DFT results

Compound & Symmetry & Case & Method & Remark & Result \\
\hline
In$_{2}$CrAlO$_{6}$ & R3 & silicon replacing aluminum (Si$_{Al}$), 1 out of 4 & DFT (PBEsol) & doubtful: the moment doesn't fit the electron count, so bands are partly filled on this k-mesh & calculated widest band gap in the vicinity of the Fermi level 0.448 eV; calculated gap between the highest occupied and lowest unoccupied levels 0.000 eV \\
Nb$_{2}$BAs(11-20) surface & P6$_{3}$/mmc & t$_{film}$ = 8.4 Å & v2-sregTM & - & work function Φ 4.19 eV \\
wolframite-type InVO$_{4}$ & - & selenium replacing vanadium (Se$_{V}$), 1 out of 4 & r2SCAN meta-GGA & doubtful: a missing or small moment may come from starting with too little spin, or none & calculated widest band gap in the vicinity of the Fermi level 1.996 eV; calculated gap between the highest occupied and lowest unoccupied levels 0.000 eV \\
L12 Fe$_{3}$Ga & - & - & PBEsol+DMFT & - & maximum dynamically screened moment of a d shell in the paramagnetic state 1.649 μ_B; largest instantaneous d-electron local moment 2.256 μ_B \\
HfTiNbSn & - & film with its surfaces parallel to the (110) planes, ~12 Å thick, outermost Sn replaced by Pb & rMS-RPBEl & - & work function Φ 4.21 eV \\
Nb3Ru4In & R-3m & Pt substituting for Ru (next to 1 In, 7 Nb and 6 Ru), 1 in 16 & HSE06 hybrid DFT & - & electronic DOS in a window of about ±0.4 eV centered on the Fermi energy 0.450 states/eV per atom \\
Pb$_{5}$SnS$_{5}$Te & P3m1 & neutral interstitial lithium (Li$_{i}$), simulation box of 36 atoms & HSE06 hybrid DFT & - & calculated widest band gap in the vicinity of the Fermi level 0.444 eV; calculated gap between the highest occupied and lowest unoccupied levels 0.000 eV \\
Mg$_{3}$Hf$_{2}$(11-20) surface & R-3m & t$_{film}$ = 9.5 Å & DFT-LDA & - & calculated band gap 0.00 eV \\